Computed values

GaAl3P2Sb2 [Cm], +1% biaxial strain in the (001) plane
functional: hybrid DFT (HSE06)
calculated Eg (direct): 0.971 eV
strain energy per atom: 1.976 meV atom⁻¹
half-trace of the in-plane stress tensor (compression negative): 1.277 GPa

Hg3PbSSe3 [No. 156]
functional: DFT (PBEsol)
volume per atom: 30.1 Å³/atom

LaScAl2O6 [R32]
functional: DFT (PBEsol)
volume per atom: 10.2 Å³/atom

BrC7F4N [No. 33], at 4 GPa
functional: revM11
calculated Eg (direct): 8.981 eV

Cd4MgS3Se2 [No. 160]
functional: MACE-MPA-0 (machine-learned potential)
bulk elastic modulus: 47 GPa

Se4Zr5 [No. 87]
functional: DFT (r2SCAN)
ΔEf: -1.29 eV per atom

Bi2YS4Cl [C2/m]
functional: DFT (PBEsol)
frequency of the lowest Γ-point optical mode (negative values denote imaginary frequencies): 37.46 1/cm

ScIn3AlN5 [Imm2], +1% biaxial strain in the (001) plane
functional: GAM
volume per atom: 14.9 Å³/atom

Br6C6 [No. 14], on the lattice of C6Cl6
functional: DD-PBE0
calculated energy band gap: 4.06 eV

Sn3GeTe4 [P2/c]
functional: DFT (PBEsol)
lattice parameter a: 7.582 Å
cell parameter along the b axis: 8.731 Å
c: 7.564 Å
crystallographic density Dx: 6.605 g/cm³
average nearest-neighbor distance: 3.036 Å
∠(a, c) of the conventional cell: 109.4 deg

CoK5O2Se [No. 123]
functional: DFT (r2SCAN)
elastic stiffness coefficient c44: 9.99 GPa
maximum spin magnetic moment on a single atom: 1.849 μ_B
Poisson's ratio (Voigt–Reuss–Hill average): 0.288
longitudinal sound velocity vl (polycrystalline): 4.242 km/s
vt (polycrystal): 2.315 km/s
θD from the mean sound velocity: 255.5 K

Sc4Te3Se [Cmmm]
functional: rVV10
volume per atom: 25.0 Å³/atom

O4PbPt [No. 109]
functional: SCAN
remark: doubtful: it includes the strain energy of another functional's geometry
ΔEf: -0.83 eV per atom

CsCu2Rb3Sn2 [No. 6], +1% biaxial strain in the (010) plane
functional: DFT (r2SCAN)
DOS near EF (about ±0.2 eV): 0.686 states/eV per atom
strain energy per atom: 0.573 meV atom⁻¹
half-trace of the in-plane stress tensor (compression negative): 0.267 GPa

HfSe6Sr2Ti [No. 99], at 1 GPa
functional: SCAN
DOS near EF (about ±0.2 eV): 0.141 states/eV per atom

Bi2GaIn2P [No. 119]
functional: DFT (PBEsol)
elastic stiffness coefficient c33: 63.98 GPa
elastic stiffness coefficient c44: 24.69 GPa
Poisson's ratio (Voigt–Reuss–Hill average): 0.314
longitudinal sound velocity vl (polycrystalline): 3.283 km/s
vt (polycrystal): 1.709 km/s
θD from the mean sound velocity: 180.6 K